Computed values

Task: estimate the r²SCAN result for RbK3Cr2O8 in P-3m1.
Answer: E_f -2.1 eV per atom

Q: What does HSE give for YCI in C2/m?
A: The theoretical energy gap is 0.0 eV.
When it is measured, the band gap is 0 eV (a metal, no gap).

Task: estimate the r²SCAN result for PdInSb in F-43m.
Answer: theoretical energy gap 0.0 eV

Task: estimate the r²SCAN result for NbRhZn in P63/mmc.
Answer: Nb 4d projected DOS at the Fermi level (states/eV per Nb atom) 1.25, Rh 4d projected DOS at the Fermi level (states/eV per Rh atom) 0.62 and Zn 3d projected DOS at the Fermi level (states/eV per Zn atom) 0.014

Q: What does r²SCAN give for AuSO4 in C2/c?
A: The magnitude of the Au spin magnetic moment with spin-orbit coupling is 0.51 μ_B.

Task: estimate the r²SCAN result for CaIrP in Pmc21.
Answer: product of resistivity and electron mean free path along the least favourable axis 45.4 ×10⁻¹⁶ Ω m²

Q: What does r²SCAN give for Tm4Ir7Ge6 in Im-3m?
A: The Drude plasma frequency is 2.63 eV, the root-mean-square Fermi velocity is 3.86 ×10⁵ m/s and the figure of merit ρ0λ is 29.6 ×10⁻¹⁶ Ω m².

Q: What does r²SCAN give for La3Al2RhO9 in P-3m1?
A: The theoretical dE_g^dir/d ln V is -4.32 eV and the K is 210 GPa.

Task: estimate the r2SCAN+U result for NiSb2F8 in C2/c.
Answer: formation energy relative to the convex hull 62 meV/atom, theoretical density 3.98 g/cc and heat of formation with spin-orbit effects included -2.376 eV per atom

Task: estimate the r²SCAN result for MgIn2Sn in P4/mmm.
Answer: C_abs/V of a small sphere in water (400–700 nm) 5.1 μm²/μm³ and C_abs/V of a small sphere in water (700–1350 nm) 1.3 μm²/μm³

Task: estimate the r²SCAN result for Sc4Al3 in P6/mmm.
Answer: n(Sc 3d) per atom summed over filled states 1.9, barycentre of the filled part of the Sc 3d band referenced to the Fermi energy -0.95 eV, n(Al 3p) per atom summed over filled states 2.5 and barycentre of the filled part of the Al 3p band referenced to the Fermi energy -2.62 eV

Task: estimate the r2SCAN+rVV10 result for Cs2NaBi in P63/mmc.
Answer: E_f -0.5 eV per atom

Q: What does r2SCAN+rVV10 shifted to the HSE06 gap give for C6H18ClN3O7S in P31c?
A: The optical absorption edge at 1 μm⁻¹ (direct transitions only) is 6.90 eV, the theoretical onset energy in excess of the band gap Eg is 0.18 eV, the optical absorption edge at 10 μm⁻¹ (direct transitions only) is 8.37 eV, the coefficient of direct absorption for 589 nm light is 0.00 per μm and the ideal solar cell efficiency for a 0.5 μm thick absorber with direct absorption only is 0.0 %.

Q: What does r2SCAN+rVV10 shifted to the HSE06 gap give for AgGaSnTe4 in I-4?
A: The theoretical onset energy in excess of the band gap Eg is 0.30 eV, the optical absorption edge at 10 μm⁻¹ (direct transitions only) is 1.96 eV, the coefficient of direct absorption for 589 nm light is 30 per μm and the ideal solar cell efficiency for a 0.5 μm thick absorber with direct absorption only is 23.5 %.

Task: estimate the r²SCAN result for Ta2Pd9Cu in P4/mmm.
Answer: V/N 15 Å³ per atom

Task: estimate the r2SCAN+U+rVV10 result for AgMnF4·4H2O in P21/m.
Answer: n(H 1s) per atom summed over filled states 0.3, H 1s-band center vs. VBM (occupied states) -8.90 eV, n(F 2p) per atom summed over filled states 5.7 and F 2p-band center vs. VBM (occupied states) -4.76 eV

Task: estimate the r2SCAN+rVV10 result for GaZr2Te4 in P2/m.
Answer: n(Ga 4s) per atom summed over filled states 1.8, barycentre of the filled part of the Ga 4s band referenced to the Fermi energy -4.55 eV, n(Ga 4p) per atom summed over filled states 1.3, n(Zr 4d) per atom summed over filled states 2.9, barycentre of the filled part of the Zr 4d band referenced to the Fermi energy -2.87 eV and n(Te 5s) per atom summed over filled states 1.7

Task: estimate the r²SCAN result for CaIrGa2Al2 in Pmma.
Answer: average Ca Bader charge 1.36 e, average Ir Bader charge -3.62 e, average Ga Bader charge -0.28 e and average Al Bader charge 1.41 e

Task: estimate the r²SCAN result for TlPaNpO6 in Imma.
Answer: n(Pa 5f) per atom summed over filled states 1.5, Pa 5f-band center vs. VBM (occupied states) -2.14 eV, n(Np 6d) per atom summed over filled states 1.6, Np 6d-band center vs. VBM (occupied states) -3.52 eV, n(Np 5f) per atom summed over filled states 3.6 and Np 5f-band center vs. VBM (occupied states) -1.61 eV

Task: estimate the r²SCAN result for MgPt5Sb in P4/mmm.
Answer: reflectance (λ = 450 nm) 67 %, reflectance (λ = 550 nm) 67 %, reflectance (λ = 633 nm) 66 % and reflectance (λ = 650 nm) 66 %

Task: estimate the r²SCAN result for C6H4F2 in P21/c.
Answer: r2SCAN Eg w/o SOC 4.19 eV

Q: What does r²SCAN give for La3Mg3IrPt2 in P-62m?
A: The DOS(EF) (with SOC) is 0.70 per eV per atom and the spin-orbit-corrected cohesive energy E_coh is 4.54 eV per atom.

Task: estimate the r2SCAN+rVV10 shifted to the HSE06 gap result for C10H10N4 in P-1.
Answer: n (λ = 589 nm, E at 21° to b) 1.55, refractive index at 589 nm in a direction 26° from the a axis 2.02 and n (λ = 589 nm, E at 19° to c) 2.15

Q: What does r²SCAN give for La2RhPt3Zn4 in P-4m2?
A: The E_f is -0.8 eV per atom.

Q: What does r²SCAN give for NbMn4Ir in F-43m?
A: The largest sphere-integrated spin magnetic moment is 2.95 μ_B and the energy difference E_non-AM − EAM between the most stable non-altermagnetic and altermagnetic orders is -0.9 meV per magnetic atom.

Q: What does r²SCAN give for SrCr2P2 in I4/mmm?
A: The magnetic moment per atom is 0.0 μB per atom.

Q: What does r²SCAN give for Mn2Co2GaGe in Pmc21?
A: The V/N is 13 Å³ per atom.

Q: What does r²SCAN give for LaCoH4 in Cmcm?
A: The Co–H nearest-neighbor distance is 1.66 Å and the La–H nearest-neighbor distance is 2.42 Å.

Q: What does r²SCAN give for Li2MgHg4Cd in R-3m?
A: The bare intraband plasma frequency ħω_p is 7.49 eV, the minimum unscreened ħω_p over polarizations is 7.35 eV, the position of the lowest plasmon resonance is 8.47 eV, the plasmonic quality factor −ε1/ε2 at 633 nm is 1.5, the total solar absorptance of an opaque surface is 15 % and the visible transmittance T_vis at a film thickness of 10 nm is 22 %.

Task: estimate the r2SCAN+rVV10 result for SrCaP2 in P-62m.
Answer: electron effective mass in the ab plane 1.8 mₑ and conduction-band effective mass along c 0.16 mₑ

Q: What does r2SCAN+U give for monoclinic WO2?
A: The bulk modulus is 243 GPa.

Q: What does r²SCAN give for Hf3ZrPt4 in Pm?
A: The average Hf Bader charge is 1.84 e, the average Zr Bader charge is 1.79 e and the average Pt Bader charge is -1.83 e.